Calculated properties

nickel monoaluminide (NiAl) in No. 221, uniaxial tension along [111] superimposed on a constant hydrostatic pressure of 8 GPa, other stress components relaxed, stress and strain relative to the hydrostatic state
functional: r²SCAN
distance between the Ni-Al neighbours that the load stretches most (at 0% tensile strain): 2.443 Å
distance between the Ni-Al neighbours that the load stretches most (at 1% tensile strain): 2.468 Å
distance between the Ni-Al neighbours that the load stretches most (at 2.5% tensile strain): 2.505 Å
distance between the Ni-Al neighbours that the load stretches most (at 5% tensile strain): 2.566 Å
distance between the Ni-Al neighbours that the load stretches most (at 7.5% tensile strain): 2.627 Å
distance between the Ni-Al neighbours that the load stretches most (at 10% tensile strain): 2.688 Å